crystal, symmetry, theory, magnetic moment [Bohr magnetons per atom], measured
MnFe₄Co₅, C2/m, r2SCAN, 2.4, -
K₂MnCl₆ (potassium hexachloromanganate(IV)), Fm3̄m, r²SCAN+U, 0.0, -
MnO, I-4m2, r2SCAN, 0.0, -
cubic potassium manganese chloride, -, r²SCAN+U, 0.0, -
Mn₂VAl, Fm3̄m, r2SCAN, 1.0, saturation moment per atom = 0.5 μB (L2_1 Heusler)
YAlO₃ (yttrium orthoaluminate), Pnma, r2SCAN, 0.0, -
Heusler TiMnCo₂, -, r2SCAN, 1.3, -
MnCl (manganese monochloride), I4/mmm, r²SCAN+U+rVV10, 0.0, -
MnP, Fm-3m, r2SCAN, 1.9, "MnP (B31, Pnma): saturation moment per atom = 0.6 μB (2S per Mn from saturation magnetization)"